DFT results

crystal & system & theory & remark & energy to form charge state 0 from the neutral as-built site [eV] \\
\hline
regular Si atom (as a self-trapping site) near the interface of HfO2/SiO2 on Si(001) & 2.5 Å into the amorphous SiO2 from interface 4, the lower (001) face of Si against SiO2, at a site bonded to 4 O, Fermi level at the VBM of Si & HISS & one site in one model; not checked against measurements & 0.00 \\